Simulation summary

## dihafnium nitride (P42/mnm)
DFT (PBEsol) results
mean atomic volume: 15.2 Å³ per atom

## ordered Sn1.5Si0.5C (P3m1)
DFT (PBEsol) results
mean atomic volume: 18.3 Å³ per atom

## Ba2O6SnTi (P4/mmm), under biaxial strain of +1% in the (110) plane
DFT (r2SCAN) results
calculated minimum vertical band gap: 2.282 eV

## GeSiTiZr (Pmmm), +2% uniaxial strain parallel to [001]
DFT (PBEsol) results
DOS near EF (about ±0.2 eV): 0.538 states/eV per atom
⟨vF⟩: 3.639 10⁵ m/s
strain energy: 1.309 meV per atom
applied uniaxial stress (σ > 0 for tension): 1.563 GPa

## Br8PTa (P2/m)
PET-OMat-S+D3(BJ) (machine-learned potential) results
formation energy from the elements: -0.83 eV/atom

## BCoFe3La (P6/mmm)
DFT (PBE) results
largest atomic spin magnetic moment: 1.950 μB

## Hf3ScSi8Ti4 (Pm)
DFT (PBE) results
DOS near EF (about ±0.4 eV): 0.398 states/eV per atom

## ReSSe (R3m)
PBE+D3(BJ) results
D_calc: 9.189 g/cc
mean nearest-neighbour distance: 2.437 Å
lattice constant a: 3.136 Å
c-axis lattice parameter: 18.93 Å
average of the 6 shortest interatomic distances from the Re site: 2.474 Å

## Ag2NaPS4 (I-42m)
DFT-LDA results
mean atomic volume: 20.9 Å³ per atom

## Ge2PdPt3Si2 (Pm), under biaxial strain of -2.4% in the (001) plane
revPBE results
calculated band-gap energy: 0.00 eV

## Hg3MgS3Se (Pm)
PET-MAD-S 1.6 (machine-learned potential) results
G_Hill: 14.58 GPa
E_VRH: 40.03 GPa

## Nb3S4Se4Ta (P3m1)
PBE+D3(BJ) results
formation energy from the elements: -0.99 eV/atom